The (2 0 1) surface of barium trisulfide (BaS3) (space group P21212) was studied in r2SCAN+rVV10, where its surface formation energy equals 0.46 J/m². The (101) surface of Be8Cd8Sn16BiP31 (space group P1) was studied in r2SCAN, where its surface formation energy equals 0.79 J/m². The (111) surface of YPt3Ge (space group P4mm) was studied in r2SCAN+rVV10, where its surface formation energy equals 1.50 J/m². Within r2SCAN+rVV10, the Hg2SnSiP4(1 0 2) surface (space group I-4) is found to have a surface formation energy of 0.83 J/m². The (1 0 -1) surface of mercury zinc iron telluride (Hg8Zn3FeTe12) (space group P1) was studied in r2SCAN+rVV10, where its surface formation energy equals 0.40 J/m². The (1 0 2) surface of barium zinc antimonide (BaZn2Sb2) (space group Pnma) was studied in r2SCAN+rVV10 (remark: perhaps lowered by a distortion), where its surface formation energy equals 0.65 J/m². Within r2SCAN+rVV10, the stannite-type CuZn2GaSe4(0 0 1) surface is found to have a surface formation energy of 0.71 J/m². The (1 0 1) surface of ditungsten boride (W2B) (space group I4/mcm) was studied in PBEsol, where its surface formation energy equals 3.67 J/m².